{"compound": "rhombohedral Cr8NiCu3S16", "space_group": "R3m", "method": "r²SCAN", "mean net atomic charge of Cu from Bader analysis [e]": 0.64, "mean net atomic charge of Ni from Bader analysis [e]": 0.76, "mean net atomic charge of Cr from Bader analysis [e]": 1.39, "mean net atomic charge of S from Bader analysis [e]": -0.86}